Calculated properties

According to HSE06 on r2SCAN geometries, an O atom (bonded to 3 Ga; 3.50 Å from the defect) at interstitial H (charge +1; as a hydroxyl; nearest metals Ga at 2.5 Å, Ga at 2.5 Å, Ga at 2.8 Å, Zn at 3.1 Å and Zn at 3.3 Å) in amorphous Ga-Zn oxide (Ga:Zn = 5:1) (remark: such values missed their lab check; a learned potential made the glass) has a quadrupole coupling C_Q of ¹⁷O of 6.66 MHz.